Calculated properties

Crystal, Case, Method, Remark, Result
monolayer H-WTe2 on a polar monolayer of α-In2Se3, "2×2 on √3×√3 cells, rotated by 30°, the polar layer strained to fit, as the polar layer's dipole switches from away from H-WTe2 to toward it", optB86b-vdW, "not checked against measurements; rough, as the gap is nearly or fully closed; sensitive to the choice of valence shells", ΔE per unit area 1.94 meV Å⁻²
monolayer GaSe-type AlTe on a polar monolayer of α-In2Se3-type In2S3, "1×1 on 1×1 cells, the polar layer strained to fit, as the polar layer's dipole switches from away from GaSe-type AlTe to toward it", HSE06-D3(BJ) on r2SCAN+rVV10 geometries, not checked against measurements, ΔE per unit area 2.32 meV Å⁻²; change in the electrostatic potential jump across the slab (upper minus lower vacuum) 2.748 V
monolayer H-MoTe2 on a polar monolayer of α-In2Se3-type Ga2Te3, "2×2 on √3×√3 cells, rotated by 30°, the polar layer strained to fit, as the polar layer's dipole switches from away from H-MoTe2 to toward it", r2SCAN+rVV10, not checked against measurements, ΔE per unit area 1.26 meV Å⁻²; change in the electrostatic potential jump across the slab (upper minus lower vacuum) 1.615 V; change in the valence band offset (H-MoTe2's edge minus the polar layer's) -0.746 eV; change in the conduction band offset (H-MoTe2's edge minus the polar layer's) -0.772 eV; change in the mean electrostatic potential at H-MoTe2's atoms relative to the polar layer's 0.741 V